Simulation summary

PbHCl (P63/mmc), (11-20)-oriented surface, 3.9 Å thick | r²SCAN | E_vac − E_CBM: 3.52 eV
Cd3S2Se (P3m1), (11-20)-oriented surface, 6.4 Å thick | GGA-PBE | E_vac − E_CBM: 4.17 eV
zinc-blende AlP, (110)-oriented surface, 15.5 Å thick | GGA-PBEsol | E_vac − E_CBM: 4.60 eV
NaYF4 (R-3m), (11-20) surface, 5.9 Å film | PBE0@PBE | E_vac − E_CBM: 1.42 eV
AlGaN2 (P4/mmm), (110)-oriented surface, 14.5 Å thick | PBE0@PBE | E_vac − E_CBM: 2.82 eV
Zn2CdMgO4 (Amm2), (010)-oriented surface, 7.9 Å thick | GGA-PBEsol | E_vac − E_CBM: 5.57 eV
InAs, (110) film, ~13 Å thick | RPBE | E_vac − E_CBM: 4.23 eV
AlInSe2, sheet | PBE+rVV10L (remark: doubtful) | E_vac − E_CBM: 3.92 eV
Mo3W2S3Se7 (Cm), sheet, thickness of 2 layers | r²SCAN (remark: doubtful) | E_vac − E_CBM: 4.19 eV
3R-WS2 (R3m), sheet, 2 layers | SCAN (remark: doubtful) | E_vac − E_CBM: 3.96 eV
AlIn2PSb2 (Cm), (010)-oriented surface, 8.8 Å thick | PBE+D3(BJ) | E_vac − E_CBM: 3.92 eV
wurtzite CdTe (P63mc), (11-20)-oriented surface, 6.9 Å thick | GGA-PBEsol | E_vac − E_CBM: 3.62 eV [expt.: CdTe (zinc blende, F-43m): electron affinity 4.28 eV (300 K)]
2H-SiC (P63mc), (10-10) surface, 13.4 Å film, hydrogen-capped | GGA-PBE | E_vac − E_CBM: 2.30 eV
BP, (110) film, about 10 Å thick | GGA-PBE | E_vac − E_CBM: 5.07 eV
orthorhombic ZnGeN2 (Pna21), (100) surface, 8.2 Å film | GGA-PBE | E_vac − E_CBM: 4.30 eV
Sn4PbSeTe4 (I4mm), (110)-oriented surface, 6.4 Å thick | r²SCAN | E_vac − E_CBM: 3.47 eV
CsAuO (Cmcm), (100) surface, 8.7 Å film | GGA-PBE | E_vac − E_CBM: 1.89 eV
Ge5SSeTe3 (Cm), (010)-oriented surface, 6.2 Å thick | GGA-PBE | E_vac − E_CBM: 4.25 eV
Pb2SeS, sheet | GGA-PBE | E_vac − E_CBM: 3.07 eV
α-PbF2, (001)-oriented surface, 3.9 Å thick | RPBE | E_vac − E_CBM: 2.25 eV
CsKF2 (P4/mmm), (110) surface, 11.4 Å film | PBEsol+D3(BJ) | E_vac − E_CBM: 0.72 eV
TiZrO4 (C2/m), (001)-oriented surface, 6.5 Å thick | AM05 | E_vac − E_CBM: 4.56 eV
InBi2SbTe6 (Cm), sheet, thickness of 2 layers | LDA (remark: doubtful) | E_vac − E_CBM: 4.78 eV
ZnWO4 (C2/c), sheet, 2 layers | r²SCAN+rVV10 | E_vac − E_CBM: 4.20 eV
PbSnSSe (R3m), (11-20) surface, 8.5 Å film | PBE0@PBE | E_vac − E_CBM: 3.00 eV
Ag3In2BiO6 (C2/m), (010) surface, 5.1 Å film | vdW-DF-cx | E_vac − E_CBM: 3.68 eV
PbI2 (P63mc), sheet, 1 layer | HSE06@PBE | E_vac − E_CBM: 3.53 eV
WO2 (R3m), sheet, thickness of 4 layers | PBE+D3(BJ) | E_vac − E_CBM: 5.00 eV
rhombohedral In2O3, (0001)-oriented surface, 9.7 Å thick | GGA-PBEsol | E_vac − E_CBM: 5.19 eV [expt.: In2O3 (Ia-3): electron affinity 4.5 eV]
TaNO (C2/m), (001) surface, 6.4 Å film | rev-vdW-DF2 | E_vac − E_CBM: 4.29 eV
BaNCSCl (P21/m), (010)-oriented surface, 9.2 Å thick | GGA-PBEsol | E_vac − E_CBM: 1.75 eV
SbGaSe2S, sheet | GGA-PBE | E_vac − E_CBM: 4.85 eV